Computed values

Ba2BiO6U (R-3, No. 148) | hybrid DFT (HSE06) | computed minimum vertical gap between the valence and conduction bands 3.75 eV
Ba2BiInSe5 (Cmc2_1, No. 36) | r2SCAN+rVV10 | computed minimum vertical gap between the valence and conduction bands 1.65 eV
CsCuZrSe3 (Cmcm) | hybrid DFT (HSE06) | computed minimum vertical gap between the valence and conduction bands 1.01 eV
1T-Li2MnO2 | hybrid DFT (HSE06) | computed minimum vertical gap between the valence and conduction bands 4.39 eV